O_ads on Os(0001) (O2 dose 100 L, dosing temperature 300 K) by r2SCAN (VASP) -> adsorption energy of the last O atoms -1.89 eV, mean O adsorption energy -2.34 eV
O_ads on Pt(111) (O2 dose 30 L, dosing temperature 200 K) by BEEF-vdW (VASP) -> adsorption energy of the last O atoms -0.95 eV, mean O adsorption energy -0.95 eV
O_ads on Pd(111) (O2 dose 30 L, dosing temperature 200 K) by r2SCAN (VASP) -> adsorption energy of the last O atoms -1.59 eV, mean O adsorption energy -1.55 eV
oxygen on a monolayer of Pt on Ru(0001), after 30 L of O2 at 200 K by BEEF-vdW (VASP) -> adsorption energy of the last O atoms -0.30 eV, mean O adsorption energy -0.25 eV
oxygen adlayer formed by 300 langmuirs of O2 at 600 K on Ru(0001) strained by +2% by r2SCAN (VASP) -> adsorption energy of the last O atoms -2.15 eV, mean O adsorption energy -2.56 eV
oxygen on a monolayer of Mo on W(110), after 3 L of O2 at 350 K by the mean of r2SCAN and BEEF-vdW -> adsorption energy of the last O atoms -4.02 eV, mean O adsorption energy -4.23 eV
O_ads on Ru(0001) covered with one monolayer of Rh and then dosed with 100 L of O2 at 300 K by BEEF-vdW (VASP) -> adsorption energy of the last O atoms -1.59 eV, mean O adsorption energy -1.63 eV
O_ads on Rh(111) (O2 dose 1000 L, dosing temperature 250 K) by r2SCAN (VASP) -> adsorption energy of the last O atoms -1.55 eV, mean O adsorption energy -1.85 eV
O_ads on Al(111) (O2 dose 10 L, dosing temperature 450 K) by r2SCAN (VASP) -> adsorption energy of the last O atoms -5.05 eV, mean O adsorption energy -4.96 eV
O_ads on Pt(111) covered with one monolayer of Rh and then dosed with 30 L of O2 at 400 K by the mean of r2SCAN and BEEF-vdW -> adsorption energy of the last O atoms -1.99 eV, mean O adsorption energy -2.23 eV
oxygen on a monolayer of Pd on Ru(0001), after 1 L of O2 at 350 K by r2SCAN (VASP) -> adsorption energy of the last O atoms -0.91 eV, mean O adsorption energy -0.91 eV
O_ads on Ir(111) covered with one monolayer of Pt and then dosed with 1000 L of O2 at 400 K by r2SCAN (VASP) -> adsorption energy of the last O atoms -0.73 eV, mean O adsorption energy -0.66 eV
O_ads on Mo(110) (O2 dose 29.4 L, dosing temperature 400 K) by the mean of r2SCAN and BEEF-vdW -> adsorption energy of the last O atoms -3.22 eV, mean O adsorption energy -3.90 eV
oxygen on Zr(0001), after 42 L of O2 at 300 K by BEEF-vdW (VASP, lattice side: 96, runs: 32) -> adsorption energy of the last O atoms -4.60 eV, mean O adsorption energy -5.37 eV
oxygen on a monolayer of Pd on Au(111), after 10 L of O2 at 450 K by r2SCAN (VASP) -> adsorption energy of the last O atoms -1.59 eV, mean O adsorption energy -1.54 eV
O_ads on Nb(110) (O2 dose 300 L, dosing temperature 600 K) by the mean of r2SCAN and BEEF-vdW (remark: a bulk oxide is more stable) -> adsorption energy of the last O atoms -3.55 eV, mean O adsorption energy -4.30 eV